The (110) surface of c-boron phosphide was studied in r2SCAN+rVV10, where its surface energy equals 2.3 J/m2.
Within GW (G₀W₀@r2SCAN), monoclinic Lu12BiSb3O28 (space group C2/m) (start: r²SCAN) is found to have a calculated band gap of 4.2 eV.
Within r2SCAN+rVV10, the (110) surface of NbTe4 (space group P4/mcc) is found to have a surface energy of 0.3 J/m2.
alpha-magnesium antimonide was studied in DFT-HSE06, where its calculated least direct gap equals 1.82 eV and its calculated band gap with spin-orbit coupling equals 0.49 eV. Experimentally, it has a band gap of 0.82 eV (0 K).
Interstitial magnesium (Mg_i) in tetragonal ordered Cd0.5Zn0.5SnSb2 (space group I-4) was studied in the study of a defect (r2SCAN+rVV10, against HSE06's band edges), where its defect's formation energy in mid-gap, under the growth that favours it equals 1.31 eV and its interstitial's formation energy in mid-gap, from its element equals 0.53 eV.
The (-111) surface of triclinic NiGa7(BF4)8 (space group P1) was studied in DFT-r2SCAN (remark: perhaps lowered by a distortion), where its surface energy equals 0.1 J/m2.
Within DFT-r2SCAN, the (001) surface of tetragonal SrRu2B2 (space group I4/mmm) is found to have an adsorption energy of H2O by r2SCAN of -1.02 eV, an adsorption energy of NH3 by r2SCAN of -0.77 eV and an adsorption energy of H2O less that of NH3 by r2SCAN of -0.25 eV.
monoclinic LaCuTeS (space group P2_1/c) was studied in DFT-HSE06, where its calculated least direct gap equals 1.05 eV and its calculated band gap with spin-orbit coupling equals 0.85 eV.
Within DFT-HSE06, rhombohedral In2Te2S (space group R3m) is found to have a calculated band gap of 1.3 eV.
Within DFT-r2SCAN, MgV2O6 (space group P-1) is found to have a formation energy of -2.7 eV/atom. As measured, MgV2O6 (C2/m) has a formation enthalpy of -2208.3 kJ/mol (298 K).
Nd5Te7 (space group C2/m) was studied in DFT-r2SCAN, where its density equals 6.35 g/cm³, its energy above competing phases equals 24 meV/atom and its states at Fermi level equals 0.18 per eV per atom.
orthorhombic CuHg2InS4 (space group Pmn2_1) was studied in r2SCAN+rVV10, where its bulk modulus equals 68 GPa.
hexagonal manganese monogermanide (space group P6/mmm) was studied in DFT-r2SCAN, where its volume equals 15 Å³/atom.
Within DFT-r2SCAN, a neutral O vacancy in NiGaAlO4 (space group P4122) is found to have a change of the net moment by a vacancy of 0.00 μB.
The (01-18) surface of rhombohedral VMnCo4Si2 (space group R-3m) was studied in DFT-r2SCAN, where its adsorption energy of OH by r2SCAN equals -1.11 eV, its adsorption energy of Cl by r2SCAN equals -2.07 eV and its adsorption energy of Cl less that of OH by r2SCAN equals -0.962 eV.
Within DFT-PBEsol, a neutral O vacancy in MgIrO4 (space group P2/c) is found to have a change of the net moment by a vacancy of 0.29 μB.